Computed values

With HSE06, we obtain for a Ti substitutional on Sc (TiSc) (11-fold site) in rhombohedral ZnPt₂Sc₄ (R3̄m) (1 in every 16 substituted) a density of states within about 0.4 eV of the Fermi energy of 0.517 states/eV per atom.

With vdW-DF, we obtain for rhombohedral TcNa₂I₆ (R3̄) a density of states within about 0.4 eV of the Fermi energy of 0.846 states/eV per atom.

With GGA-PBEsol, we obtain for the (010) surface of In2Al2AsSb3 (P1) (8.8 Å film) a surface energy per unit area of 0.50 J/m2.

With GGA-PBEsol, we obtain for orthorhombic ordered Cd₀.₆Hg₀.₄Te (Imm2) (remark: without LO-TO splitting) a highest optical phonon frequency at Γ of 150 cm-1.

Calculations on a sheet of TiSn2TaS8 (P2/m) (2 layers) with r2SCAN+D3(BJ) (remark: doubtful) yield a work function of 5.80 eV.

With r²SCAN, we obtain for monoclinic Sn₃WS₅Se₃ (Cm) an a-axis lattice constant of 12.84 Å, a lattice parameter b of 7.618 Å and a c-axis length of 7.386 Å.

With r2SCAN+rVV10, we obtain for a neutral Ga vacancy defect (VGa) (site 2 of 2) in monoclinic Al₄Ga₃N₇ (C2/m) (42 atoms/cell) a net spin magnetisation per cell of 3 μ_B and a largest local magnetic moment (spin contribution) of 0.278 μ_B.

Calculations on Mn substituting for Cu in ScNiCu (I4mm) (1 in 9) with r²SCAN yield an a-axis lattice constant of 3.205 Å, a c-axis length of 8.428 Å, a mean distance between the dopant and its 14 nearest neighbours of 2.843 Å and a change in cell volume per atom of 1.212 %.

With AM05, we obtain for orthorhombic ordered Sc₀.₈₇₅Al₀.₁₂₅N (Pmmm) a computed gap between the highest occupied and lowest unoccupied levels of 0.019 eV.

Calculations on the tetragonal Zn₃Zr₂(100) surface (P4/mbm) (film 9.7 angstroms in thickness) with HSE06 yield a computed band gap of 0.00 eV.

Calculations on triclinic TiAgLiK₂S₄ (P1) with r²SCAN yield a calculated density of 2.753 g cm⁻³, a mean nearest-neighbor separation of 2.502 Å, an a-axis lattice constant of 7.302 Å, a lattice parameter b of 8.114 Å, a c-axis length of 8.310 Å and a mean interatomic distance between silver and its 3 nearest neighbouring atoms of 2.583 Å.

Calculations on the hexagonal RhZrAs(101̄0) surface (P6̄2m) (film 5.7 angstroms in thickness) with PET-OMat-S (machine-learned potential) yield a surface energy per unit area of 1.68 J/m2.

Calculations on the monoclinic NbTaN(010) surface (P2₁/m) (film 9.3 angstroms in thickness) with vdW-DF3-opt1 yield a density of states within about 0.2 eV of the Fermi energy of 0.594 states/eV per atom.

Calculations on the trigonal Al₃NiCoRh(112̄0) surface (P3m1) (film 8.2 angstroms in thickness) with HSE06 yield a computed band gap of 0.00 eV.

With LAK, we obtain for rhombohedral ordered In₀.₂Al₀.₈P₀.₈As₀.₂ (R3m) (remark: doubtful: it includes the strain energy of another functional's geometry) an enthalpy of formation of -0.64 eV per atom.

Calculations on a (001)-oriented slab of SnSr₂ (t ≈ 10 Å, outermost Sr atoms replaced with Eu) with GGA-PBEsol yield a largest local magnetic moment (spin contribution) of 6.939 μ_B.